Computed values

At the r2SCAN level, Sc3Mg4Al (space group Immm) shows a formation enthalpy of -0.1 eV per atom. According to r2SCAN, the (100) surface of NdRh3H6 (space group Cm) has a work function of 4.3 eV. According to r2SCAN+U with the gap of HSE06, with independent particles, AgPS (space group Pnma) has a film extinction coefficient at 365 nm of 0.94 and a n (film, λ = 365 nm) of 3.32. At the r2SCAN level, TlCuZrSe3 (space group Cmcm) shows a total magnetic moment per atom of 0.0 Bohr magnetons per atom. At the r2SCAN, from the optical spectrum level, Hf4N (space group Cmce) shows an intraband plasma frequency of 2.26 eV. At the r2SCAN level, Mg3Ir2P2 (space group Cmcm) shows a total magnetic moment per atom of 0.0 Bohr magnetons per atom. According to r2SCAN, CaIn2P2 (space group P6_3/mmc) has a calculated E_gap of 0.8 eV. According to r2SCAN+rVV10, a (010) slab of Cd3MnTe4 (space group Pmm2) has a surface energy γ of 0.4 J/m2. According to r2SCAN+U, pyrochlore Lu2V2O7 has a calculated E_gap of 0.6 eV. At the r2SCAN+U level, Ga2VO4 (space group P4_122) shows a bulk modulus of 202 GPa. At the r2SCAN+U, with HSE06's ε∞ level, α-Cu3V2O8 shows a static k value of 10. At the G₀W₀@r2SCAN level, Bi4Sb3Te (space group Pm) shows a G0W0 electron lifetime at 2 eV of 8.7 fs, a G0W0 electron inelastic scattering length at 2 eV of 10.2 nm, a G0W0 electron inelastic scattering length at 5 eV of 2.0 nm, a G0W0 hole lifetime at 2 eV of 14.7 fs and a hole λ_inel (2 eV, G₀W₀) of 13.9 nm.